Calculated properties

GGA-PBEsol predicts that tetragonal Li$_2$InNaRb$_4$Te$_4$ (I$\bar{4}$2m) (remark: without LO-TO splitting) has a maximum zone-center phonon frequency (no LO-TO splitting) of 232 cm⁻¹.

HSE06+D3(BJ) predicts that trigonal Sn$_2$TaS$_4$Se$_2$ (P3m1) has an electronic density of states near the Fermi level (within about 0.2 eV) of 0.191 states/eV per atom.

HSE gives magnesium metasilicate ilmenite ((11$\bar{2}$0) biaxial strain, ε = +1.5%) a calculated minimum direct band gap of 7.988 eV, a median photon energy of the optical transitions of 15.37 eV, an elastic strain energy of 4.819 meV atom⁻¹ and a mean in-plane stress (negative in compression) of 6.166 GPa. In the lab, unstrained MgSiO3 (enstatite, Pbca) shows a band gap of 8.8 eV (300 K, normal-incidence specular reflectance).

vdW-DF3-opt1 predicts that trigonal Hf$_3$Se$_2$Te$_4$ (P$\bar{3}$m1) has an electronic density of states near the Fermi level (within about 0.2 eV) of 0.275 states/eV per atom.

WC gives cubic vanadium monoxide (F$\bar{4}$3m) (remark: not the ground state) an electronic density of states near the Fermi level (within about 0.4 eV) of 1.004 states/eV per atom, a spin polarisation of the electronic states near the Fermi level of 56.07 % and a largest local magnetic moment (spin contribution) of 1.530 μB.

r²SCAN gives monoclinic GaOsO$_4$ (P2$_1$/c) ((100) biaxial strain, ε = -0.5%) a longest Os–X distance (X = first-shell neighbor) of 1.980 Å and a (100) out-of-plane strain of 0.387 %.

MACE-MPA-0 (machine-learned potential) predicts that Zr3TiSb4 (P3m1) has a cell volume per atom of 23.8 A^3/atom.

HSE06+D3 predicts that orthorhombic zirconium trisulfide (Cmcm) (at 4.5 GPa) has a longest Zr–X distance (X = first-shell neighbor) of 2.648 Å and a ΔV/V of -9.548 %.

HSE predicts that tetragonal Al$_4$InPSb$_4$ (I$\bar{4}$) (at 0.5 GPa) has a calculated minimum direct band gap of 2.090 eV.

HSE predicts that tetragonal Rh$_4$ZrMg$_2$Ge (P4/mmm) (remark: without LO-TO splitting) has a maximum zone-center phonon frequency (no LO-TO splitting) of 356 cm⁻¹.

HSE predicts that cubic carbon monoxide (F$\bar{4}$3m) (remark: doubtful: it includes the strain energy of another functional's geometry) has a ΔE relative to P213 of 3077 meV atom⁻¹.

r²SCAN gives cubic AlHg$_2$La (Fm$\bar{3}$m) a bulk modulus of 65 GPa.